Simulation summary

Fe2Ni3Au (No. 123) (same cell size and shape as Fe2Ni3Cu) was studied in EAM (force field), where its lowest zone-center optical phonon frequency (negative if imaginary) equals 74.62 cm^-1. Within HSE06, Mo4GaC2As (P-6m2) (on the lattice of V4GaC2As) is found to have a N(E) within ~0.2 eV of E_F of 0.465 states/eV per atom. Within PET-OMAD-S (machine-learned potential), InAl2Ga2PAs4 (No. 8) is found to have a V/N of 23.3 A^3/atom. Al4PAs2Sb (No. 25) was studied in PET-OMAD-S (machine-learned potential) (remark: without LO-TO splitting), where its ω_max(Γ) equals 409 cm^-1.